1. Mn₃Al₂Hf [P4/mmm]: HSE06 energy of formation -0.10 eV/atom
2. MgZn4Se4Te [Imm2]: mBEEF mean electron mass 0.15 m_e
3. GaAgSTe [I2₁2₁2₁]: MACE-MPA-0 (machine-learned potential) lowest optical phonon at the zone centre (negative if imaginary) 23.32 cm⁻¹
4. InScYN₃ [Imm2]: LDA (remark: doubtful) hole mass (harmonic mean over directions) 0.602 m_e